Simulation summary

- a-Si3N4 surface bearing 4.3 NH2 groups and 4.3 NH groups per nm², reaction N-H* + HfCl4 → N-HfCl3* + HCl at a full inhibitor layer of 2,2,6,6-tetramethyl-3,5-heptanedione (enol) (bound by Hthd + NH2* → C11H19O2* + NH3; 1.7 per nm²), less one molecule per cell,, lateral cell area: 1.16 nm²: r2SCAN+rVV10 (remark: one patch of a glass that a learned potential made; the reference layer relaxed to a lower form; the slab has a lower form) Bader charge on the reacting H atom in the transition state 0.32 e, Bader charge on the reacting Hf atom in the transition state 2.48 e, Bader charge on the reacting Cl atom in the transition state -0.35 e